First-principles data

crystal & symmetry & system & method & remark & result & experiment \\
\hline
YAl2N3 & Cmc21 & +1% uniaxial strain along [010] & SevenNet-0+D3(BJ) (machine-learned potential) & - & volume 12.4 Å³ per atom & - \\
Hf$_{5}$C$_{4}$N & R-3m, No. 166 & +3.6% biaxial strain in the (0001) plane & DFT (r2SCAN) & - & lattice parameter a 3.382 Å; c 39.22 Å; crystallographic density D$_{x}$ 12.24 g cm⁻³; mean nearest-neighbor separation 2.317 Å; shortest N–neighbor distance in the first coordination shell 2.373 Å; maximum distance from N to its first-shell neighbors 2.373 Å & - \\
Y3Ni4In4 & Immm & - & DFT (PBE) & - & lattice parameter a 4.537 Å; b 6.818 Å; c 14.34 Å & - \\
Co$_{2}$OS & P-6m2, No. 187 & at 2.5 GPa & PET-OMat-S (machine-learned potential) & - & volume 12.3 Å³ per atom & - \\
SnGeRhVTe6 & - & sheet, +2.4% biaxial strain in its plane & DFT (PBE) & - & largest atomic spin magnetic moment 1.806 μB; total energy per atom referenced to zero strain 9.420 meV atom⁻¹; average in-plane stress σ$_{2D}$ (+ tensile, − compressive) 1.511 N/m & - \\
CrSe2 & Pa-3 & - & LDA (VWN) & - & density of states within about 0.4 eV of the Fermi energy 0.418 states/eV per atom; spin polarization near the Fermi level -30.54 %; largest atomic spin magnetic moment 2.281 μB & - \\
MnTiCl$_{6}$ & - & freestanding sheet, +1.2% biaxial strain in its plane & DFT (PBEsol) & - & EA 5.63 eV & - \\
CdHg$_{3}$Se$_{4}$ & P-43m, No. 215 & -1.5% biaxial strain in the (001) plane, other dimensions held & DFT (r2SCAN) & without LO-TO splitting & highest Γ-point phonon frequency 186 cm^-1 & - \\
SiSn & Cm & +0.75% uniaxial strain along [010] & DFT (r2SCAN) & - & density of states within about 0.2 eV of the Fermi energy 0.030 states/eV per atom; total energy per atom referenced to zero strain 0.486 meV atom⁻¹; σ (uniaxial, tension positive) 0.781 GPa & - \\
Ni$_{3}$Ru & R-3m, No. 166 & - & DFT (PBE) & - & minimum optical phonon frequency ω$_{min}$ at the Γ point (imaginary modes negative) 98.30 cm^-1 & - \\
CoNi$_{6}$Cu & P4/mmm, No. 123 & +1.6% uniaxial strain along [001], other dimensions held & DFT (PBEsol) & - & mean nearest-neighbor separation 2.455 Å; shortest Cu–neighbor distance in the first coordination shell 2.456 Å; maximum distance from Cu to its first-shell neighbors 2.498 Å & - \\
VPO$_{5}$ & P4/nmm, No. 129 & - & DFT (PBEsol) & - & crystallographic density D$_{x}$ 3.259 g cm⁻³; mean nearest-neighbor separation 1.555 Å; lattice parameter a 6.191 Å; c 4.306 Å; minimum pair distance r$_{min}$ around V sites 1.581 Å & - \\
MgCd$_{2}$HgTe$_{4}$ & Cm, No. 8 & - & PBE+D3(BJ) & - & calculated minimum vertical band gap 0.775 eV & - \\
Ni$_{2}$AuSn & Cmcm, No. 63 & -2.4% biaxial strain in the (001) plane & vdW-DF-C09 & - & density of states within about 0.2 eV of the Fermi energy 0.530 states/eV per atom & - \\
InBiS$_{2}$ & P-6m2, No. 187 & - & DFT (r2SCAN) & - & volume 28.8 Å³ per atom & - \\
MgFe$_{2}$O$_{4}$ & I4$_{1}$/amd, No. 141 & -2.4% uniaxial strain along [100], other dimensions held & WC & - & net spin moment 0.00 μB/atom & unstrained MgFe2O4 (spinel, Fd-3m): saturation moment per atom = 0.157 μB \\
SnSi$_{3}$C$_{2}$Ge$_{2}$ & P3m1, No. 156 & - & PET-MAD-S 1.6 (machine-learned potential) & - & bulk modulus 107 GPa & - \\
HfSSe & - & freestanding sheet, +0.8% uniaxial strain along a shortest lattice vector & HSE06@PBE & - & calculated minimum vertical band gap 2.510 eV & - \\
BaPbCrNbO$_{6}$ & F-43m, No. 216 & - & DFT (PBE) & - & crystallographic density D$_{x}$ 7.439 g cm⁻³; mean nearest-neighbor separation 2.179 Å; lattice parameter a 8.055 Å; average Ba-site bond length (12 nearest neighbors) 2.848 Å & - \\
SnSi5Ge6 & Cm & +0.5% uniaxial strain along [010] & GFN1-xTB (tight binding) & doubtful: the gap is so narrow that the bands may be inverted & direction-averaged hole mass m$_{h}$ (harmonic mean) 0.182 mₑ & - \\
VCl$_{2}$Br$_{2}$ & Cm, No. 8 & at 3 GPa & vdW-DF2 & - & largest atomic spin magnetic moment 1.288 μB & - \\
Fe2Co & R32 & - & DFT (PBEsol) & - & volume 9.8 Å³ per atom & - \\
SnGe$_{7}$Se$_{8}$ & Cm, No. 8 & +1% uniaxial strain along [100] & rev-vdW-DF2 & - & lattice parameter a 8.933 Å; b 7.815 Å; c 11.05 Å; crystallographic density D$_{x}$ 5.419 g cm⁻³; mean nearest-neighbor separation 2.601 Å; shortest Sn–neighbor distance in the first coordination shell 2.793 Å & - \\
ZrS$_{2}$ & P6$_{3}$/mmc, No. 194 & - & DFT (r2SCAN) & doubtful: it includes the strain energy of another functional's geometry & structural energy difference relative to the Fm-3m form -65.31 meV atom⁻¹ & - \\